When ZnGaNO (Pca21, orthorhombic) (-1.5% uniaxial strain along [100]) is calculated with PET-OMat-S (machine-learned potential), the energy relative to the unstrained cell is 1.656 meV/atom and the uniaxial stress, positive in tension is -2.901 GPa.